{"compound": "MgHf2Ni9", "space_group": "P4/mmm", "system": "+1.6% biaxial strain in the (001) plane", "method": "GGA-PBEsol", "remark": "doubtful", "strain energy [meV per atom]": 4.677}
{"compound": "rocksalt NY", "space_group": "Fm-3m", "system": "-0.8% (110) biaxial strain", "method": "MACE-MPA-0+D3(BJ) (machine-learned potential)", "strain energy [meV per atom]": 2.203, "direction-averaged in-plane stress σip (positive for tension) [GPa]": -3.086}
{"compound": "ordered Hf₀.₂₅Zr₀.₇₅P", "space_group": "P-3m1", "system": "under +1.12% shear between [11-20] and [1-100]", "method": "PET-MAD-S 1.6 (machine-learned potential)", "strain energy [meV per atom]": 0.350, "shear stress component [GPa]": 0.620}
{"compound": "AgBaBiSr", "space_group": "F-43m", "system": "under biaxial strain of +2% in the (111) plane, other dimensions fixed", "method": "r2SCAN0", "strain energy [meV per atom]": 4.967, "direction-averaged in-plane stress σip (positive for tension) [GPa]": 1.345}
{"compound": "Y2FeC2", "space_group": "C2/m", "system": "+3% biaxial strain in the (001) plane", "method": "PET-OMat-S (machine-learned potential)", "strain energy [meV per atom]": 19.44, "direction-averaged in-plane stress σip (positive for tension) [GPa]": 6.311}
{"compound": "thortveitite-type In₂O₇Si₂", "system": "-1.5% (010) biaxial strain", "method": "MACE-MPA-0 (machine-learned potential)", "strain energy [meV per atom]": 4.100, "direction-averaged in-plane stress σip (positive for tension) [GPa]": -3.535}
{"compound": "Na2SeS", "space_group": "P63mc", "system": "-1.6% biaxial strain in the (10-10) plane", "method": "PET-OMat-S (machine-learned potential)", "strain energy [meV per atom]": 1.851, "direction-averaged in-plane stress σip (positive for tension) [GPa]": -0.741}
{"compound": "chalcopyrite CdSnAs2", "space_group": "I-42d", "system": "+1% uniaxial strain along [100]", "method": "optPBE-vdW", "strain energy [meV per atom]": 0.317, "uniaxial stress (tension positive) [GPa]": 0.381}
{"compound": "CuO", "space_group": "Cmce", "system": "+1% uniaxial strain along [100]", "method": "MACE-MPA-0 (machine-learned potential)", "remark": "doubtful: it relaxed to a cell whose proportions differ from the given one's by over 8%", "strain energy [meV per atom]": 0.922, "uniaxial stress (tension positive) [GPa]": 2.615}
{"compound": "Na2O", "space_group": "Fd-3m", "system": "-2% biaxial strain in the (111) plane", "method": "r2SCAN+D3(BJ)-ATM", "strain energy [meV per atom]": 1.879, "direction-averaged in-plane stress σip (positive for tension) [GPa]": -0.365}
{"compound": "CoNb₁₅", "space_group": "Cmmm", "system": "+1.6% strain along [010], no Poisson relaxation", "method": "GFN1-xTB (tight binding)", "strain energy [meV per atom]": 3.035, "uniaxial stress (tension positive) [GPa]": 2.224}
{"compound": "Ca₆Eu", "space_group": "R-3", "system": "+1.2% (0001) biaxial strain", "method": "PET-OMat-S (machine-learned potential)", "strain energy [meV per atom]": 1.400, "direction-averaged in-plane stress σip (positive for tension) [GPa]": 0.436}